Calculated properties

At the DD-r²SCAN level, osmium replacing aluminum in alpha-Al$_{2}$O$_{3}$ (lowest formation energy configuration for each q) (remark: not checked against measurements) shows a relaxation volume (charge -1, Fermi level at the valence band top) of 9.1 Å³, a relaxation volume (charge -1, Fermi level at the conduction band bottom) of 1.0 Å³, a slope of the formation energy with tensile biaxial strain in the (001) plane (charge -1, Fermi level at the valence band top) of -330 meV/% and a slope of the formation energy with tensile strain under uniaxial stress along [100] (charge -1, Fermi level at the valence band top) of -116 meV/%.
At the HSE level, calcium replacing yttrium adjacent to silicon replacing yttrium in bixbyite Y$_{2}$O$_{3}$ (lowest formation energy configuration for each q) (remark: not checked against measurements) shows a relaxation volume (charge +1, Fermi level at the valence band top) of -8.0 Å³ and a relaxation volume (charge +1, Fermi level at the conduction band bottom) of -3.4 Å³.
At the HSE level, antimony replacing indium in InP (lowest formation energy configuration for each q) shows a relaxation volume (charge +1, Fermi level at the valence band top) of 8.4 Å³, a relaxation volume (charge +1, Fermi level at the conduction band bottom) of 22.5 Å³, a slope of the formation energy with tensile biaxial strain in the (001) plane (charge +1, Fermi level at the valence band top) of -34 meV/% and a slope of the formation energy with tensile strain under uniaxial stress along [110] (charge +1, Fermi level at the valence band top) of -17 meV/%.
According to r²SCAN, calcium replacing gallium adjacent to magnesium replacing gallium in GaN (lowest formation energy configuration for each q) (remark: the pair may not be bound; not checked against measurements) has a relaxation volume (charge -2, Fermi level at the valence band top) of 14.3 Å³, a relaxation volume (charge -2, Fermi level at the conduction band bottom) of 2.9 Å³, a slope of the formation energy with tensile biaxial strain in the (001) plane (charge -2, Fermi level at the valence band top) of -273 meV/%, a slope of the formation energy with tensile strain under uniaxial stress along [100] (charge -2, Fermi level at the valence band top, minimum over orientations) of -93 meV/% and a slope of the formation energy with tensile strain under uniaxial stress along [100] (charge -2, Fermi level at the valence band top, maximum over orientations) of -92 meV/%.
At the HSEsol level, In on Zn's site next to a vacancy of Zn in wurtzite ZnO (P63mc) (in its lowest form at each charge) (remark: not checked against measurements) shows a relaxation volume (charge -1, Fermi level at the valence band top) of 4.1 Å³, a relaxation volume (charge -1, Fermi level at the conduction band bottom) of 1.7 Å³, a slope of the formation energy with tensile biaxial strain in the (001) plane (charge -1, Fermi level at the valence band top) of -143 meV/% and a slope of the formation energy with tensile strain under uniaxial stress along [100] (charge -1, Fermi level at the valence band top) of -39 meV/%.
At the HSE level, C on Si's site next to interstitial C in 4H-SiC (P63mc) (in its lowest form at each charge) (remark: not checked against measurements) shows a relaxation volume (charge +1, Fermi level at the valence band top) of 0.4 Å³, a relaxation volume (charge +1, Fermi level at the conduction band bottom) of 0.8 Å³, a slope of the formation energy with tensile biaxial strain in the (001) plane (charge +1, Fermi level at the valence band top) of -34 meV/%, a slope of the formation energy with tensile strain under uniaxial stress along [100] (charge +1, Fermi level at the valence band top, minimum over orientations) of -82 meV/% and a slope of the formation energy with tensile strain under uniaxial stress along [100] (charge +1, Fermi level at the valence band top, maximum over orientations) of 125 meV/%.
According to HSE, sodium replacing calcium adjacent to yttrium replacing calcium in fluorite CaF$_{2}$ (lowest formation energy configuration for each q) (remark: not checked against measurements) has a relaxation volume (charge +1, Fermi level at the valence band top) of 2.4 Å³ and a relaxation volume (charge +1, Fermi level at the conduction band bottom) of 14.6 Å³.
At the DD-r²SCAN level, interstitial Fe in β-Si3N4 (P63/m) (in its lowest form at each charge) (remark: not checked against measurements) shows a relaxation volume (charge +2, Fermi level at the valence band top) of 2.2 Å³ and a relaxation volume (charge +2, Fermi level at the conduction band bottom) of 6.7 Å³.